Formula, Space group, System, Functional, Remark, Result
a-SiO2 with 2.1 OSiMe3/nm² and 2.1 OH/nm², -, "C atom (in C11H20O2; bonded to 2 C and O) of reacted 2,2,6,6-tetramethyl-3,5-heptanedione (enol) (turned into C12H23O2 (with CH3 from the slab, on Si)), coverage 0.69 × 10¹⁴ cm⁻²", PBEsol ΔSCF on r²SCAN+rVV10 geometries, "not checked against measurements; one small patch, and a learned potential made the glass; the surface is metastable, as it has a lower form; other products may be lower", "core-level C 1s binding-energy shift (relative to C bonded to O and 2 C in gaseous Hthd, 1.32, 1.37 and 1.51 Å from its heavy neighbours) -1.68 eV"
amorphous indium-zinc oxide (2:1 In:Zn), -, "O atom (neighbours Zn at 2.06 Å (which has 4 O), In at 2.12 Å (5 O), In at 2.16 Å (5 O), In at 2.52 Å (6 O); 1.9 Å from the defect) at an O vacancy (charge +2; the missing O was bonded to 3 In; nearest metals In at 1.9 Å, In at 2.2 Å, In at 2.5 Å, In at 3.0 Å and In at 3.2 Å), 1 eV line broadening, absolute energy scale set by the measured peak of ZnO", LAK with a full core hole on r²SCAN geometries, not checked against measurements; a learned potential made the glass, peak cross-section of the O K-edge absorption (1st of 4 peaks) 0.82 Mb; peak cross-section of the O K-edge absorption (2nd of 4 peaks) 0.85 Mb; peak cross-section of the O K-edge absorption (3rd of 4 peaks) 0.41 Mb; peak cross-section of the O K-edge absorption (4th of 4 peaks) 0.42 Mb
"Si0.5Ge0.5(100) bearing OH at the Si end and H at the Ge end of each dimer, zigzagging along the dimer row", -, "band of the Si-O stretch of O bonded to Hf and Si (mixed with the symmetric N-C stretch of CH3 bonded to N; Hf-O stretch of O bonded to Hf and Si; one mode per cell) at the reacting site after the step O-H* + Hf(NMe2)4 → O-Hf(NMe2)3* + HNMe2, A_cell = 1.2 nm²", r²SCAN+rVV10, one random arrangement of the alloy; the product may have lower forms, harmonic wavenumber 1015 cm-1; harmonic wavenumber with D in place of H 1000 cm-1
amorphous gallium-zinc oxide (1:5 Ga:Zn), -, "O atom (bonded to 2 Ga and 1 Zn; 3.95 Å from the defect) at interstitial H (charge +1; as a hydroxyl; nearest metals Zn at 2.3 Å, Zn at 2.3 Å, Zn at 2.4 Å, Zn at 2.6 Å and Zn at 2.9 Å)", LAK on r²SCAN geometries, such values missed their lab check; a learned potential made the glass, quadrupole coupling C_Q of ¹⁷O 5.63 MHz
gas-phase reaction [BMe2(OAc)]2 → 2 BMe2(OAc), -, -, ωB97M-V//PBE0-D3(BJ), not checked against measurements, Gibbs energy of reaction at 298 K and 1 bar 3 kJ/mol; Gibbs energy of reaction at 500 K and 1 bar -37 kJ/mol; Gibbs energy of reaction at 700 K and 1 bar -76 kJ/mol
Si dangling bond (backed by two C and one O) with added H near the interface of SiO2 on 3C-SiC(001), -, 0.8 Å into the 3C-SiC from interface 1, HSE06 hybrid DFT, one site in one model; a lower structure may be missing; this method missed its lab check, binding energy (positive if bound) relative to a free H atom (charge 0 before and after) 3.43 eV; binding energy (positive if bound) relative to a free H atom (Fermi level at the VBM of 3C-SiC) 1.69 eV; binding energy (positive if bound) relative to a free H atom (Fermi level at mid-gap of 3C-SiC) 2.80 eV; binding energy (positive if bound) relative to a free H atom (Fermi level at the CBM of 3C-SiC) 3.43 eV
"Ru(0001), with a full layer of H in fcc hollows", -, "C atom (in a molecule with no bond to the surface; bonded to H and 2 C; one of 5 alike) of intact adsorbed aniline, coverage 0.99 per nm²", PBEsol ΔSCF on r²SCAN+rVV10 geometries, "its lab check passed, but had no case like this", "core-level C 1s binding energy (from the Fermi level, calibrated to one measured line) 283.89 eV"
a 3-atom Ni cluster on monolayer 1T-PtSe2, -, "lowest form found, unreacted with the surface", rev-vdW-DF2, the same calculation in r2SCAN+rVV10 missed its lab check; rests on an intact structure that is metastable against reacting with the surface, binding energy per atom against isolated adatoms (positive if bound) 0.21 eV; energy to detach one atom as an isolated adatom 0.52 eV; energy per atom relative to the bulk metal 1.71 eV
reaction Al(CH3CH(CH2)CH3)Cl* → Al(CH3CH(CH2)CH3)* + Cl* on Al/Cu-terminated η2-CuAl(001) (axes b < c < a), -, -, optB88-vdW//rev-vdW-DF2, this method puts whole depositions too far uphill, reaction energy (each species adsorbed separately) 0.08 eV
H at an interstitial site in amorphous In-Sn oxide (In:Sn = 1:1 at. ratio), -, -, HISS, a learned potential made the glass; not checked against measurements, "standard deviation over sites of the transition level (+1/-1, counting only the hydride at -1) 0.15 eV"
gaseous TeO(OH)2, -, name: dihydroxooxotellurium, binary-encounter-Bethe (BEB) theory on G0W0 levels//ωB97X-D3(BJ), this method missed its lab check, peak total electron-impact ionization cross section 9.85 Å²
C on Ga's site with added H near the interface of Si3N4 on the polar faces of GaN, -, "0.5 Å deep in GaN, interface 1, Ga-face (0001) GaN/Si3N4", HSE06 hybrid DFT, one site in one model, net spin moment (charge state -2) 0.00 μB
"(0001) face of 4H-SiC fully covered with OH, one on each surface Si atom", -, "ordered monolayer of the silanetriol C6H8O3Si (O-H* + R-Si(OH)3 → O-Si(OH)2R* + H2O, R = phenyl)", BEEF-vdW on rev-vdW-DF2 geometries, "not checked against measurements; on the hexagonally stacked one of this polytype's two terraces; the silanes aren't cross-linked; a small difference, which magnifies errors", "reaction energy per added molecule (on going from 3.49 to 4.07 per nm², negative if favourable) 2.2 eV; reaction energy per added molecule (on going from 4.07 to 4.88 per nm², negative if favourable) 5.2 eV"
polar Pca2₁ phase of ZrO2 with 6.25 cat.% Nd and compensating vacancies on 1.56% of O sites, -, "Zr30Nd2O63 SQS supercell, one configuration, matched to the polar phase's (111) plane at +2% biaxial strain, own lowest-energy orientation", r²SCAN+rVV10, not checked against measurements, energy relative to the polar Pca21 film 0.0 meV per formula unit
interstitial H atom in the vicinity of the a-HfO2/a-Al2O3 interface, -, "1.9 Å deep in the amorphous Al2O3 measured from interface #1, number of bonds: 1 to O for charge +1 e, 2 to Al for charge -1 e", HSE06 hybrid DFT, "one site in one model; the H stays a proton, with its electrons on the stack's own atoms; not converged with the cell's size; this method missed its lab check", effective correlation energy U (charge 0) -3.04 eV
tetragonal strontium titanium oxide, I4/mcm, "substitutional Mn on the Ti site, charge -1, spin 2, about C1 symmetry, nucleus: O with 1 Ti at 1.83 Å, 1 Mn at 2.09 Å and 4 Sr at 2.65 to 2.82 Å, 2.09 Å from the atom with the most spin, mean of 2 alike", HSE06 hybrid DFT, some of the distortion may be the host's own, net p spin on the atom (in its PAW sphere) 0.038 electrons